{"formula": "C3H10Mn2N2Se2", "sg": "Cmc21", "xc": "r2SCAN+rVV10", "volume per atom [Å^3/atom]": 11.5}
{"formula": "RhRu2Sc3", "sg": "P4/mmm", "xc": "r²SCAN", "density of states at the Fermi level [per eV per atom]": 0.52}